Within r2SCAN meta-GGA, ZnPdLa in Pnma, no. 62 is found to have a mean atomic volume of 22 Å^3/atom.